DFT results

formula; space group; system; method; remark; result; lab value
tetragonal W₅Mo₄; I4/mmm, tetragonal; [110] axis strained uniaxially by +4.5%; GGA-PBEsol; -; V/N 15.9 Å³ per atom; -
rhombohedral VCoSi; R3̄m, rhombohedral; -; r²SCAN; doubtful: the gap is so narrow that the bands may be inverted; CBM effective mass 4.36 m₀; -
B1 ZnTe; -; -; GGA-PBEsol; doubtful; mean Fermi speed 6.795 10⁵ m/s; -
AgNi2Sn4; R-3m; -; HSE; -; computed VBM–CBM gap 0.00 eV; -
tetragonal WCo₂Al₃; P4/mmm, tetragonal; -; GGA-PBEsol; without LO-TO splitting; top zone-centre optical mode 390 cm⁻¹; -
rhombohedral Cs₄AsI; R3̄m, rhombohedral; P2/m-type order, 50% pairs of dissimilar atoms; GGA-PBEsol; -; V/N 55.9 Å³ per atom; -
rhombohedral LaSn₂NbO₆; R3̄, rhombohedral; -; PBE0@PBE; -; computed Eg (direct) 4.555 eV; -
rhombohedral WS₂; R3̄m, rhombohedral; -; HSE06+D3(BJ); -; E_f -0.66 eV atom⁻¹; WS2 (C7, P63/mmc): formation enthalpy = -259.4 kJ/mol (298.15 K)